Simulation summary

We ran r²SCAN+rVV10 on a (100) slab of orthorhombic Rb₂NiSb₂ (Cmcm) (film 14.7 angstroms in thickness) and found that its ionisation energy is 2.7 eV.
When a (100) slab of monoclinic B₅As₃Sb₂ (C2) (film 11.7 angstroms in thickness) is calculated with r2SCAN meta-GGA, the ionisation energy is 5.4 eV.
We ran HSE06 hybrid DFT on a (100) slab of orthorhombic Hg₃STe₂ (Imm2) (film 8.9 angstroms in thickness) and found that its ionisation energy is 5.6 eV.
When a (112̄0) slab of trigonal SrMg₅P₄ (P3̄m1) (film 6.3 angstroms in thickness) is calculated with HLE16, the ionisation energy is 5.0 eV.
We ran rev-vdW-DF2 on the (001) surface of pyrite-type GeN2 (Pa-3) (7.0 Å film) and found that its ionisation energy is 5.3 eV.
When a (112̄0) slab of rhombohedral InGa₃BP₅ (R3m) (film 7.6 angstroms in thickness) is calculated with HISS, the ionisation energy is 6.0 eV.
We ran r2SCAN meta-GGA on a (112̄0) slab of trigonal La₂LuScO₆ (P3m1) (film 3.7 angstroms in thickness) and found that its ionisation energy is 4.1 eV.
When a (101) slab of scheelite-type LuVO₄ (film 9.0 angstroms in thickness) is calculated with HSE06 hybrid DFT, the ionisation energy is 7.1 eV.
We ran r2SCAN meta-GGA on a two-dimensional structure of ordered WSe₁.₅Te₀.₅ (remark: doubtful) and found that its ionisation energy is 5.3 eV.
When a (112̄0) slab of hexagonal FrZnBi (P6̄m2) (film 4.7 angstroms in thickness) is calculated with optPBE-vdW, the ionisation energy is 3.3 eV.
When a (0001) slab of trigonal Cs₂CeCl₆ (P3̄m1) (film 6.0 angstroms in thickness) is calculated with HSE06 hybrid DFT, the ionisation energy is 7.9 eV.
We ran GGA-PBEsol on a (112̄0) slab of rhombohedral ordered Cd₀.₅Zn₀.₅Se₀.₇₅Te₀.₂₅ (R3m) (film 10.5 angstroms in thickness) and found that its ionisation energy is 5.5 eV.
When a (100) slab of tetragonal ordered Mg₀.₂Cd₀.₈Se (I4̄) (film 4.8 angstroms in thickness) is calculated with r²SCAN+D3(BJ), the ionisation energy is 6.1 eV.
We ran HSE06 hybrid DFT on a (001) slab of tetragonal LaTaO₄ (I4₁/a) (film 11.5 angstroms in thickness) and found that its ionisation energy is 7.9 eV.
When a two-dimensional structure of Cu₂CrS₄ is calculated with r²SCAN+rVV10, the ionisation energy is 5.6 eV.
When a (100)-oriented film of Rb₂CdF₂Cl₂ (approximately 9 Å thick, indexed in the ordered unit cell, with Hg on the outermost Cd sites) is calculated with vdW-DF-cx, the ionisation energy is 5.4 eV.